{"formula": "Ca3La3Pd4", "sg": "C2", "case": "Pt substituting for Pd (site 1 of 3), 1 in 12", "xc": "GGA-PBEsol", "substitution energy [eV]": -0.7}
{"formula": "tetragonal Ba5Sr4", "sg": "I4/mmm", "case": "neutral antisite Sr on the Ba sublattice (next to 4 Ba and 4 Sr), calculated in a cell of 27 atoms", "xc": "r²SCAN", "mean density of states in a window of roughly ±0.4 eV centred on EF [states/eV per atom]": 1.421}